Calculated properties

[HSE06 hybrid DFT] orthorhombic MgHg₂Te₃ [Imm2, orthorhombic]: maximum distance from Hg to its first-shell neighbors = 2.846 angstrom
[HISS] trigonal NbW₄Mo [P3m1, trigonal]: theoretical band-gap energy = 0.00 eV
[r2SCAN meta-GGA] tetragonal SrMg₂Hf₂O₇ [I4/mmm, tetragonal] (remark: without LO-TO splitting): highest-frequency Γ mode without LO–TO splitting = 797 cm⁻¹
[PET-OMAD-S (machine-learned potential)] hexagonal Mo₄ZnGeC₂ [P-6m2, hexagonal] (remark: without LO-TO splitting): highest-frequency Γ mode without LO–TO splitting = 631 cm⁻¹
[HSE06 hybrid DFT] cubic Nb₃WO₈ [Pm-3m, cubic], under uniaxial strain of +1.6% in the [111] direction (remark: without LO-TO splitting): highest-frequency Γ mode without LO–TO splitting = 629 cm⁻¹
[DFT-LDA] triclinic CsRbHOCl [P1, triclinic]: theoretical band-gap energy = 2.90 eV
[r2SCAN meta-GGA] orthorhombic Hf₂TiCoV₄Ge₄ [Amm2, orthorhombic], at 15 GPa (remark: without LO-TO splitting): highest-frequency Γ mode without LO–TO splitting = 378 cm⁻¹
[HSE06 hybrid DFT] rhombohedral LiBiTe₂ [R-3m, rhombohedral]: theoretical minimum vertical band gap = 1.619 eV